Simulation summary

We ran HSE06 on ordered Hf$_{0.5}$Ti$_{0.5}$NiCuGa [No. 115] and found that its density of states within about 0.4 eV of the Fermi energy is 0.300 states/eV per atom.